At the PBEsol level, the (11-20) facet of GaInN<sub>2</sub> (P3m1) (film 6.7 angstroms in thickness) shows a VBM depth below vacuum of 5.5 eV.

At the PBE level, the (010) facet of AlInO<sub>3</sub> (Cc) (film 9.2 angstroms in thickness) shows a VBM depth below vacuum of 6.6 eV.

At the HSE06@PBE level, the (010) facet of Br<sub>2</sub>ClCsGe (Cm) (film 16.0 angstroms in thickness) shows a VBM depth below vacuum of 6.0 eV.

According to LDA, the (010) facet of AlB<sub>3</sub>Ga<sub>2</sub>N<sub>6</sub> (Cm) (film 4.3 angstroms in thickness) has a VBM depth below vacuum of 5.2 eV.

According to HSE06@PBE, the (010) facet of Ge<sub>2</sub>STe (Cm) (film 8.1 angstroms in thickness) has a VBM depth below vacuum of 5.3 eV.

At the r2SCAN+rVV10 level, a two-dimensional structure of zirconium triselenide shows a VBM depth below vacuum of 5.7 eV.

According to PBE0@PBE, a two-dimensional structure of STeW (remark: doubtful) has a VBM depth below vacuum of 6.3 eV.

At the PBEsol level, the (10-10) facet of hafnium(IV) silicate (P6<sub>3</sub>mc) (film 5.1 angstroms in thickness) shows a VBM depth below vacuum of 7.7 eV.

According to PBE0@PBE, a two-dimensional structure of SnTe<sub>2</sub>Zn (R3m) (layer number N = 1) (remark: doubtful) has a VBM depth below vacuum of 5.7 eV.

According to PBE, the (111) facet of germanium-I (H-terminated 10.0 Å slab) has a VBM depth below vacuum of 4.5 eV.

At the r²SCAN level, the (112̄0) surface plane of Pb₃SSeTe (P3m1) (6.5 Å thick film) shows a VBM depth below vacuum of 4.6 eV.

At the r2SCAN+SOC level, the (010) surface of In2Te2S (Cm) (4.3 Å film) shows a VBM depth below vacuum of 5.6 eV.

According to PBE, the (100) facet of GeSi (Pmma) (H-terminated 4.0 Å slab) has a VBM depth below vacuum of 5.0 eV.

According to PBE, the (010) facet of calcium magnesium silicide (Pnma) (film 6.6 angstroms in thickness) has a VBM depth below vacuum of 3.3 eV.

According to PBEsol, the (010) surface of M'-YTaO4 (P2/c) (10.8 Å film) has a VBM depth below vacuum of 7.6 eV.

According to HSE06@PBE, the (100) surface of HgZn2Se3 (Imm2) (8.2 Å film) has a VBM depth below vacuum of 6.2 eV.

At the PBE level, the (010) facet of GeO<sub>4</sub>Si (Cc) (film 13.3 angstroms in thickness) shows a VBM depth below vacuum of 6.8 eV.

At the HSE06 level, a neutral vacant Se site (VSe) (site 1 of 3) in a sheet of Mo<sub>4</sub>SSe<sub>7</sub> (supercell size: 36 atoms) (remark: doubtful) shows a VBM depth below vacuum of 5.8 eV.

According to LDA, the (11-20) surface of Zn3S2Se (P3m1) (3.9 Å film) has a VBM depth below vacuum of 6.2 eV.

According to HSE06@PBE, the (110) facet of beta-carborundum (H-terminated 7.7 Å slab) has a VBM depth below vacuum of 5.7 eV.

At the PBEsol level, the (010) facet of demicheleite-(I) (bismuth thioiodide) (Pnma) (film 8.3 angstroms in thickness) shows a VBM depth below vacuum of 6.0 eV. Experimentally, BiSI (Pnma) has an ionisation energy of 6.1 eV (approximate; BiOI contamination observed on sample surface).

According to PBEsol, the (010) surface of Al3AsSb2 (Imm2) (12.7 Å film) has a VBM depth below vacuum of 4.8 eV.

At the r2SCAN+rVV10 level, a two-dimensional structure of BiLuOS<sub>2</sub> (P4/nmm) (layer number N = 1) shows a VBM depth below vacuum of 4.9 eV.

According to PBE, a (11-20) film of MgZnO2 (about 8 Å thick ({110} on the underlying cubic axes), with Ge for the outermost Mg) has a VBM depth below vacuum of 5.7 eV.